Calculated properties

| Compound | Symmetry | System | Functional | Remark | Result |
|---|---|---|---|---|---|
| amorphous hydrogenated silicon nitride (SiN:H) with 20 atomic percent hydrogen (simulation cell Si₄₄N₆₂H₂₆) | - | reaction Si-H + NH3 → Si-NH2 + H2 of one molecule with one Si-H bond, one representative 1.46 Å bond, attacked Si coordinated by 1 H and 3 N, leaving H by 1 Si | r2SCAN on r2SCAN+rVV10 geometries | barely checked against measurements; the glass is a bond-switching model; probably about 0.2 eV too low, to judge by coupled cluster on molecules | transition-state energy relative to the gas-phase molecule and pristine glass 2.15 eV; reaction barrier measured from the molecule's most stable state beside the bond 2.67 eV |
| InGaZnO₄ (amorphous, low density, 5.53 g/cm³) | - | hydroxyl's O at interstitial H (charge +1) | r2SCAN with half a core hole | such values missed their lab check; a learned potential made the glass; some sites aren't minima in HSE06; some sites include a lasting rearrangement of the glass | ⟨E_onset⟩ of the O K edge (mean of 16 sites, σ_abs = 0.25 Mb, broadening 1 eV, aligned to exp. ZnO peak) 533.79 eV; lowest O K-edge XAS onset energy among 16 sites (at a cross section of 0.25 Mb, broadened by 1 eV, aligned to the experimental ZnO peak) 532.70 eV; oxygen K-edge X-ray absorption threshold, highest of 16 sites, taken where the cross section reaches 0.25 Mb with 1 eV broadening and calibration against the measured peak of ZnO 534.97 eV; 1σ spread in the O K-edge onset energy across 16 sites 0.70 eV; centroid of the O K-edge X-ray absorption spectrum between 528 and 548 eV, broadened by 1 eV, aligned to the experimental peak of ZnO and averaged over 16 sites 540.22 eV; O K-edge absorption centroid (528–548 eV, 1 eV broadening, calibrated to the measured ZnO peak, minimum over 16 sites) 539.79 eV |
| surface reaction cyclo[C(CH₂CH₃)CH₂CH₂CH₂CH₂CH](ads) → cyclo[C(CH₂CH₃)CH₂CH₂CH₂CHCH](ads) + H(ads) on Ru(10-15) | - | - | rev-vdW-DF2 | - | r(C···H) of the scissile bond in the transition structure 1.44 angstrom; magnitude of the imaginary frequency at the transition state in the rigid-slab approximation 736 1/cm; q_Bader(ads) at the TS -0.25 e; zero-point energy correction to the forward activation energy -0.10 eV |
| aqueous cleavage of the Si-N bond of SiCl(OH)2-NHSiH3 (a cluster model of nitride with leftover Cl) by H3PO4 | - | 3 added explicit waters, c(etchant) = 1 mol/L, along the associative path | ωB97M-V/SMD//B3LYP-D4 | this method missed its lab check | product-complex free energy at 25 °C, referenced to the free reactants -28.6 kJ/mol |
| reaction IrO(Cp)* → IrO* + (Cp)* on Ir(111) | - | - | r2SCAN+rVV10//rev-vdW-DF2 | the same calculation in rev-vdW-DF2 missed its lab check | E_TS − E_IS, with the adsorbed reactant as initial state 0.51 eV |
| TS of the silylation Ta(CH₃)₃Cl₂(g) + SiH₄(g) → Ta(SiH₃)(CH₃)₃Cl(g) + HCl(g) | - | singlet reaction channel | ωB97X-D3(BJ) | - | interatomic distance R(H-Cl) of the incipient bond 1.33 angstrom; Mayer bond order between the bond-forming H and Cl atoms 0.80 |
| bare AlN(10-10) | - | Si atom (in C4H12NSi; bonded to 2 C and N, and to N of the surface) of reacted SiMe2(NMe2)2 (split into C4H12NSi (on Al and N) and C2H6N (on Al)), coverage 1.08 per nm² | r2SCAN+rVV10 | other products may be lower | minimum Si–C bond length 1.86 angstrom; distance from Si to its farthest bonded C neighbor 1.87 angstrom; Si–N bond length 1.90 angstrom; silicon–nitrogen bond distance to the surface 1.76 angstrom; vertical position with respect to the top non-H surface atom prior to adsorption 1.9 angstrom |
| Cl_ad on free-standing ML 2H-WSe₂ | - | - | rev-vdW-DF2 | its spin or shape changed in this method; not checked against measurements | binding energy of the free neutral atom to the sheet (positive if bound) 1.14 eV |
| H-decorated O vacancy near the interface of amorphous SiO₂ on amorphous InGaZnO₄ | - | depth in a-InGaZnO₄ = 2.2 Å, relative to interface 1 | hybrid DFT (HSE06) | one site in one model; one charge is only metastable; the glass itself may hold the carrier; the passivant doesn't stay bonded at the defect; includes a wider rearrangement of the stack; its depth differs with its charge; this method missed its lab check | (+3/+1) charge transition level above the a-InGaZnO₄ VBM 2.71 eV |
| Al in place of Hf paired with a vacancy of O at the 180° domain wall on (010) in polar orthorhombic (Pca21) HfO2 | - | with the tetragonal pattern reversed and the polar layers in register, which is locally Pbca, charge +1, defect at (0, 0, 0) and (-0.25, -0.25, -0.25) of the non-polar parent's cell, 3-fold O site, one defect per 53 Å² of wall | PBEsol on r2SCAN+rVV10 geometries | not checked against measurements; the defect partly reverses its neighbours; the defect changes its form as the wall passes; uncorrected for its images' field, which can attract the wall | energy difference between the two domains (absolute value) 0.180 eV |
| hydroxylated monoclinic ZrO₂(-111) with 4.5 bridging OH nm⁻² | - | tetrakis(dimethylamido)hafnium adsorbed on a full inhibitor layer of (dimethylamino)trimethylsilane (bound by SiMe3(NMe2) + H* → SiC3H9* + C2H7N; 3.0 per nm²), 1.33 nm² supercell, gas pressure 10 Pa | transition-state theory on r2SCAN+rVV10 | not checked against measurements; with estimated vibrations | log10 of the equilibrium fractional coverage by the intact molecule at 250 °C, ignoring reactions -9.4 |
| Al₀.₂₅Ga₀.₇₅N capped with Si₃N₄ on its polar surfaces | - | Ga atom (bonded to 4 N at 1.94 to 1.97 Å; 5.8 Å into the Al0.25Ga0.75N from the interface at the metal face (0001) of Al0.25Ga0.75N) in a stack | HSE06 ΔSCF | atoms' shifts narrowly missed their lab check; one small model of the interface | Ga 2p binding energy shift relative to the average inside the Al₀.₂₅Ga₀.₇₅N layer 0.00 eV |
| cubic TaH₂ | Fm-3m | at the r2SCAN equilibrium geometry | DFT-PBEsol | - | ⟨v_F⟩ 6.10 ×10⁵ m/s |
| reaction of HF₂⁻ with the cyclic SiF₂O(SiH₂O)₂ cluster in water (strained SiO₂ model, breaking the Si–O bond of SiF₂-O) | - | 3 added explicit waters, c(etchant) = 1 mol/L, along the associative path | PBE0-D3(BJ)/SMD//B3LYP-D4 | this method missed its lab check | ΔG(separated reactants → adduct IM3) at 25 °C 17.2 kJ/mol; G(TS4) − G(separated reactants) for Si–O cleavage with H transfer at 25 °C 21.5 kJ/mol; product-complex free energy at 25 °C, referenced to the free reactants -28.6 kJ/mol |
| gas-phase reaction CoCl2(tmeda) + HF → CoFCl(tmeda) + HCl | - | tmeda: tetramethylethylenediamine | transition-state theory on PBE0-D3(BJ) | not checked against measurements; the saddle lies below the separated products; the barrier from the reactants' complex may be much higher | lg(k′/s⁻¹) at 200 °C and 100 Pa coreactant partial pressure, pseudo-first-order 1.3; lg(k′/s⁻¹) at 300 °C and 100 Pa coreactant partial pressure, pseudo-first-order 1.4; lg(k′/s⁻¹) at 400 °C and 100 Pa coreactant partial pressure, pseudo-first-order 1.6 |
| gaseous Ga(NEt2)2⁻ | - | singlet, anion of: bis(diethylamido)gallium | ωB97X-D3(BJ) | - | ZPVE 7.512 eV |